According to WC, SrRuZnH6 (R3m) has a formation energy of -0.32 eV per atom.

At the rSCAN level, Mg3Al2Se6 (R3) (remark: doubtful: it includes the strain energy of another functional's geometry) shows a formation energy of -1.25 eV per atom.